Calculated properties

[ωB97X-D3(BJ)] gas-phase oxygen transfer Rh(EtCp) + N2O → RhO(EtCp) + N2: interatomic distance R(Rh-O) of the newly created bond in the first product = 1.71 Å, MBO of the newly formed Rh–O bond in product 1 = 1.68, charge on Rh in the first product from Hirshfeld population analysis = 0.37 e